DFT results

Formula & Symmetry & Case & Method & Remark & E$_f$ [eV] \\
\hline
Al$_4$NAs$_3$ & #5 & neutral point defect N$_{\mathrm{As}}$ (site 1 of 2), 48-site supercell, all Δμ = 0 relative to the elemental phases & DFT (r2SCAN) & doubtful: it includes the strain energy of another functional's geometry & -1.46 \\